DFT results

formula, symmetry, method, result
MnMgS2, No. 187, r²SCAN+rVV10, "site magnetic moment (max.) 4.31 μ_B; saturation magnetization 0.00 T; lowest energy among non-FM spin configurations, referenced to FM -112 meV per magnetic atom"
SiHS, No. 148, r2SCAN meta-GGA, calculated band gap 3.4 eV